{"formula": "reaction Ru(cymene)(chd)* + O* → Ru(chd)* + cyclo[C(CH(CH3)2)CHCHC(CH3)(O)CHCH]* on Ru(10-15) precovered with 5.9 O per nm²", "case": "1.69 nm² cell, chd: 1,3-cyclohexadiene, cymene: p-cymene", "xc": "optB88-vdW//rev-vdW-DF2", "remark": "the same calculation in rev-vdW-DF2 missed its lab check on clean surfaces' barriers; the layer rearranges into a higher form than its reference, and a lower one may exist; the search may have missed a lower arrangement of the layer; an earlier saddle may be higher; the clean surface's cell may differ in width", "energy of the transition state less that on the clean surface, both relative to the gas [eV]": 2.13}
{"formula": "HCOOH* → HCOO* + H* on Ir(111) with 2.5 Me-amd per nm²", "case": "1.61 nm² cell, Me-amd: N,N'-dimethylacetamidinate", "xc": "optB88-vdW//rev-vdW-DF2", "remark": "the same calculation in rev-vdW-DF2 missed its lab check on clean surfaces' barriers; the barrier may be too high, as the path starts above the reactants' lowest state; it binds differently on the clean surface; the clean surface's cell may differ in width", "energy of the transition state less that on the clean surface, both relative to the gas [eV]": -0.16}
{"formula": "reaction Rh(acac)(cod)* → Rh(cod)* + acac* on Rh(111) precovered with 5.7 CO per nm²", "case": "1.57 nm² cell, acac: acetylacetonate, cod: 1,5-cyclooctadiene", "xc": "RPBE//rev-vdW-DF2", "remark": "DFT didn't follow the whole path; the clean surface's value is doubtful", "energy of the transition state less that on the clean surface, both relative to the gas [eV]": 0.79}